With r2SCAN+rVV10, we obtain for the band of the Si-H stretch of SiH bonded to three Si (one mode per cell) at the reacting site after the step Ge2H6(g) → Ge2H5* + H* (at two bonded surface atoms (bare Si and bare Si)) on otherwise H-passivated (110) surface of Si (cell area 1.3 nm²) (remark: the product may have lower forms) a harmonic wavenumber of 2139 cm-1, an anharmonic wavenumber (Morse estimate) of 2059 cm-1 and a harmonic wavenumber with D in place of H of 1539 cm-1.